Calculated properties

Compound; Space group; Functional; Calculated absorption edge offset above Eg [eV]; Lowest photon energy with direct absorption coefficient α_dir ≥ 10 μm⁻¹ [eV]; Linear absorption coefficient (direct transitions, 589 nm) [per μm]; Photovoltaic efficiency limit of a 0.5 μm film from direct optical transitions [%]
VI2Br; Amm2; r2SCAN+U+rVV10 shifted to the HSE06 gap; 0.08; 2.05; 15; 24.5
Rb2AuH; Cmcm; r2SCAN+rVV10 shifted to the HSE06 gap; 0.95; 1.69; 13; 9.4
BaTe; P63/mmc; r2SCAN+rVV10 shifted to the HSE06 gap; 0.35; 2.90; 0.00; 12.5
CsPbI2Br; I4/mcm; r2SCAN shifted to the HSE06 gap + SOC; 0.17; 2.19; 8.8; 25.2
Mg2TiTa2O8; C2/c; r2SCAN+U shifted to the HSE06 gap; 0.09; 2.33; 5.9; 29.1
NbO2; P21/c; r2SCAN shifted to the HSE06 gap; 0.19; 1.29; 24; 26.6
C30H44N2O4; P-1; r2SCAN+rVV10 shifted to the HSE06 gap; 0.08; 2.95; 0.00; 4.0
Cr2O5; P-1; r2SCAN+U+rVV10 shifted to the HSE06 gap; 0.00; 2.63; 0.00; 14.3